First-principles data

Al7Ge13Si4Te8 (P3m1) by optB86b-vdW -> mean atomic volume 26.6 Å³/atom
Cs3BiSe4 (Pnma) by r2SCAN+rVV10 -> mean atomic volume 42.9 Å³/atom
MgNi8Zn11Ge4 (Cm) by hybrid DFT (HSE06) -> calculated band gap E_g 0.00 eV
C2/c clinoferrosilite (ferrous metasilicate) by r2SCAN+U -> net magnetization 0.00 μB/atom
Ca3PbS4 (Cmmm) by r2SCAN+rVV10 -> net magnetization 0.00 μB/atom
Mg2InGaI6(102) slab (P21/m) by r2SCAN+rVV10 -> specific surface energy 0.20 J m⁻²
ordered Hf0.875Zr0.125O2(100) slab (I-4m2) by DFT (r2SCAN) -> specific surface energy 1.55 J m⁻²
Zr3Ni2Si3(041) slab (Cmcm), spin-paired calculation by DFT (r2SCAN) -> E_vac − E_F 3.46 eV
Mn4NiBiTe (Ima2) by DFT (r2SCAN) -> net magnetization 2.43 μB/atom
In2GaN3 (P61) by DFT (r2SCAN) -> hydrogenic donor binding energy 6.9 meV, hydrogenic donor radius 83.0 Å, static relative permittivity ε_r screening a point charge 12.6
LuPt5Si (P4/mmm) by DFT (r2SCAN) -> mean atomic volume 16.1 Å³/atom
olivine-type calcium thiosilicate by DFT (r2SCAN) -> density ρ 2.27 g/cm³, E_compound − E_competing phases -40 meV atom⁻¹, cohesive energy 4.72 eV atom⁻¹
AuInO2 (C2/m) by DFT (r2SCAN) (remark: with spin-orbit coupling) -> E_compound − E_competing phases 51 meV atom⁻¹
ScSb3Te6 (R-3m) by r2SCAN+rVV10 -> layer exfoliation energy 18.7 meV Å⁻², E_exf (no vdW term) 4.3 meV Å⁻²
α-Bi5O7I by r2SCAN+rVV10 -> bulk modulus K 31 GPa
CaAlTaO5 (P21/c) by hybrid DFT (HSE06) -> calculated band gap E_g 5.58 eV
Cu16CdZn7Si7PoTe32 (P-42m) by HSEsol -> mean atomic volume 26.6 Å³/atom
AgHfSbSe4 (P4122) by hybrid DFT (HSE06) -> calculated direct gap E_g^dir 1.62 eV, calculated SOC-corrected band gap 1.47 eV, density ρ 6.41 g/cm³, E_compound − E_competing phases 9 meV atom⁻¹
GaB26As27 (F-43m) by DFT (r2SCAN) -> ΔH_f -0.08 eV atom⁻¹
Zr19N20 (R3m) by DFT (r2SCAN) -> net magnetization 0.00 μB/atom
Co5Pt4(105) slab (I4/mmm) by DFT (r2SCAN) -> specific surface energy 2.06 J m⁻²
barium ruthenate (BaRuO3) (P21/m) by DFT (r2SCAN) -> ΔH_f -2.03 eV atom⁻¹
Sn6Nb5Se16 (C2) by r2SCAN+rVV10 -> density ρ 6.21 g/cm³, E_compound − E_competing phases 9 meV atom⁻¹, cohesive energy 4.39 eV atom⁻¹, DOS at E_F 0.40 per eV per atom
KBa4LaIn4O12(010) slab (Cmmm) by DFT (r2SCAN) -> specific surface energy 0.66 J m⁻²
Pb3BiIr4O14 (R-3m) by DFT (r2SCAN) -> ΔH_f -1.10 eV atom⁻¹
Sc2TeI4 (Im-3m), interstitial H by r2SCAN+rVV10, against HSE06's band edges -> formation energy of interstitial H⁺ with the Fermi level at the valence band maximum 0.34 eV
MoAlSi(2-1-11) slab (P3212) by DFT (r2SCAN) -> specific surface energy 2.15 J m⁻²
Fe4Co(112) slab (I4/mmm) by DFT (r2SCAN) -> E_vac − E_F 4.23 eV
Hf10Nb6C15 (Im-3m) by DFT (r2SCAN) -> bulk modulus K 257 GPa
Ca8Ga12O25(O2) (Cmm2), (311) surface by DFT (r2SCAN) -> specific surface energy 1.13 J m⁻²
C40 vanadium disilicide(11-20) slab (P6222) by DFT (r2SCAN) -> E_vac − E_F 4.30 eV; vs experiment: VSi2 (P6222): work function 3.2 eV (298 K)
MgZrS3 (R-3) by r2SCAN+rVV10 -> ΔH_f -1.73 eV atom⁻¹